Calculated properties

[DFT-HSE06] trigonal Ba3Fe3Ge2TaO14 (P321, trigonal): theoretical least direct gap = 4.32 eV, density = 5.44 g/cm³, energy above competing phases = -8 meV/atom
[DFT-HSE06] orthorhombic Zn5Te4S (Imm2, orthorhombic): theoretical least direct gap = 1.99 eV